DFT results

| compound | space group | functional | E_f [eV atom⁻¹] |
|---|---|---|---|
| KZn4P3 | P4/mmm | r2SCAN | -0.40 |